DFT results

r2SCAN meta-GGA predicts that La2IrAl8 in P4/mmm has a calculated band gap with SOC of 0.00 eV.
r2SCAN meta-GGA gives HoNiSb2 in No. 129 (remark: 4f levels left out) a calculated band gap with SOC of 0.00 eV.
r2SCAN meta-GGA predicts that Sr3InAlSn2 in No. 44 has a calculated band gap with SOC of 0.00 eV.
r2SCAN meta-GGA predicts that ZrTaCu2Ge4 in P4mm has a calculated band gap with SOC of 0.00 eV.
r2SCAN meta-GGA gives Mg2PtCu3 in R-3m a calculated band gap with SOC of 0.00 eV.
r2SCAN meta-GGA predicts that RhAu2Zn5 in I4/mmm has a calculated band gap with SOC of 0.00 eV.
r2SCAN meta-GGA predicts that Ca2ScHfAs4 in No. 10 has a calculated band gap with SOC of 0.00 eV.
HSE06 hybrid DFT predicts that Ag2AuSb in No. 123 has a calculated band gap with SOC of 0.00 eV.
HSE06 hybrid DFT gives Sr2InSnSe5 in No. 36 a calculated band gap with SOC of 0.00 eV.
HSE06 hybrid DFT predicts that Ba2SnSbTe5 in No. 36 has a calculated band gap with SOC of 0.00 eV.
r2SCAN meta-GGA predicts that BaPtCd2 in No. 63 has a calculated band gap with SOC of 0.00 eV.
r2SCAN meta-GGA predicts that W2Ir3Ga in No. 123 has a calculated band gap with SOC of 0.00 eV.